PBEsol gives Mg₂GeSiSb₄ [I4̄] (remark: without LO-TO splitting) a top zone-centre optical mode of 329 cm-1. r²SCAN gives ZrAlSb₂ [Amm2] an a of 4.134 Å, a b of 3.950 Å, a c-axis length of 11.27 Å, a crystal density of 6.530 g/cm^3 and an average distance from each atom to its closest neighbor of 2.792 Å. r²SCAN predicts that Ti₂Se [P6₃/mmc] (lattice parameters set to Ti₂S values) has an average distance from each atom to its closest neighbor of 2.515 Å and an avg. NN distance at the Se site (6 neighbors) of 2.515 Å. PET-MAD-S 1.6 (machine-learned potential) gives AgIn₂ [R3̄m] (remark: doubtful: it relaxed to a cell whose proportions differ from the given one's by over 8%) a lowest ω_opt(Γ) (< 0 if imaginary) of 49.42 cm-1. DD-RSH-CAM gives ordered Sc₀.₅In₀.₅N [C2/m] a calculated smallest direct gap of 2.859 eV. LDA gives LuAuSSe [R3̄m] a CBM effective mass of 0.20 m₀. HSE06 gives BaPdZn₃ [I4mm] a mean atomic volume of 22 Å³/atom. HSE06 predicts that sodium hexafluoroniobate (NaNbF₆) [Fm3̄m] (remark: doubtful: two programs disagree under PBEsol) has an avg. NN distance at the Na site (6 neighbors) of 2.302 Å. PBEsol on HSE06 bands+SOC predicts that CsMg₄P₃ [P4/mmm] has a direction-averaged μe at 300 K of 93.16 cm²/Vs, a basal-plane electron mobility at 300 K of 99.94 cm²/Vs and an electron mobility along the c axis at 300 K of 79.60 cm²/Vs. r²SCAN predicts that Zr₃Ga [Pm3̄n] has a mean atomic volume of 21 Å³/atom. HSE06 predicts that ordered Ga₀.₇₅Al₀.₂₅N [R3m] (uniaxially strained by +1.6% along [112̄0]) (remark: without LO-TO splitting) has a top zone-centre optical mode of 792 cm-1. PBEsol predicts that Ni₂SnSb [P6̄m2] ((0001) in-plane biaxial strain of +2.4%) has a density of electronic states g(E) within roughly 0.2 eV on either side of the Fermi level of 0.491 states/eV per atom, a mean Fermi speed of 6.684 10⁵ m/s, a directionally averaged bare plasma frequency of 6.238 eV, an ωp (basal plane) of 6.940 eV, a Drude plasma energy ħω_p along the c axis of 4.516 eV and a mean ρ0 × λ over crystal directions of 9.800 10⁻¹⁶ Ω m².